First-principles data

At the HSE06 level, a Y atom (bonded to 6 O at 2.13 to 2.67 Å; 0.5 Å into the amorphous Y2O3 from the interface) in a stack of all-amorphous Y2O3-on-SiO2 stack (remark: one small model of the interface) shows an intrinsic-atomic-orbital (IAO) charge of Y (ground state) of 1.33 e.